DFT results

An O atom (bonded to 2 In and 1 Zn; to 2 In and 2 Zn without the defect; 3.19 Å from the defect) at interstitial H (charge -1; as H on metal; nearest metals Zn at 1.6 Å, In at 1.8 Å, Zn at 3.0 Å, Ga at 3.2 Å and In at 3.3 Å) in amorphous InGaZnO4 generated with a cooling rate of 270 K/ps was studied in DFT (r2SCAN) (remark: not checked against measurements; a learned potential made the glass; usually not the lowest form at this charge; includes a lasting rearrangement of the glass; without the cell's charged background, about 0.2 eV higher per unit of positive charge; with the core hole its sign may differ), where its initial-state O 1s binding-energy shift (relative to its element's mean in the defect-free film) equals -0.52 eV and its initial-state O 1s binding-energy shift (relative to the same atom without the defect) equals -0.03 eV.